Simulation summary

With PW91, we obtain for a cadmium dopant on a magnesium site (Cd_Mg) (11-fold site) in intermetallic Mg3Au in P6_3/mmc (doped at 1 in 24, biaxially strained by -0.8% in the (0001) plane) (remark: doubtful: it includes the strain energy of another functional's geometry) a ΔE_sub of 0.0 eV.

With LDA, we obtain for Zn substituting for Mg (8-fold site) in Li4Mg3Cd in R-3m (1 in 12) a ΔE_sub of -0.1 eV.

Calculations on Sn substituting for As in SrAuAs in Cmcm (under +3% of biaxial strain in the (10-10) plane (on the ordered crystal's own axes), 1 in 8) with PET-OMat-S (machine-learned potential) yield a ΔE_sub of 0.7 eV.

Calculations on an antimony dopant on a sulfur site (Sb_S) (4-fold site) in Ag5PS4Cl2 in Amm2 (1-in-12 replacement) with PBEsol yield a ΔE_sub of 1.6 eV.

Calculations on a germanium dopant on a phosphorus site (Ge_P) (site 9 of 10) in InAlGa10P10As2 in P1 (1-in-10 replacement) with PBEsol yield a ΔE_sub of 1.1 eV.

With r2SCAN, we obtain for a tin dopant on an antimony site (Sn_Sb) in lanthanum bismuth antimonide (La4BiSb) in I4mm (1-in-5 replacement) a ΔE_sub of 1.0 eV.

With PBE, we obtain for a magnesium dopant on a lithium site (Mg_Li) in sodium lithium fluoride (Na2LiF3) in P-3m1 (1-in-4 replacement) a ΔE_sub of 1.9 eV.

With r2SCAN, we obtain for Ag substituting for Si (site 1 of 2) in coesite (SiO2) in C2/c (1 in 8) a ΔE_sub of 12.6 eV.

With PBE, we obtain for As substituting for C (next to 4 Si) in WSiC2 in P3m1 (under -0.5% of biaxial strain in the (0001) plane (on the ordered crystal's own axes), 1 in 16) (remark: doubtful: it includes the strain energy of another functional's geometry) a ΔE_sub of 2.6 eV.

With vdW-DF-C09, we obtain for Sr substituting for Ba in Ba3N in P63/mcm (1 in 18) (remark: doubtful: it includes the strain energy of another functional's geometry) a ΔE_sub of -0.2 eV.

Calculations on a zinc dopant on a manganese site (Zn_Mn) (site 3 of 3) in lanthanum manganese gold silicide (La2Mn3AuSi4) in C222 (1-in-9 replacement) with r2SCAN (remark: doubtful: it includes the strain energy of another functional's geometry) yield a ΔE_sub of 0.0 eV.

With SevenNet-0+D3(BJ) (machine-learned potential), we obtain for a germanium dopant on a nitrogen site (Ge_N) (site 2 of 4) in α-trisilicon tetranitride (1-in-16 replacement) a ΔE_sub of 7.8 eV.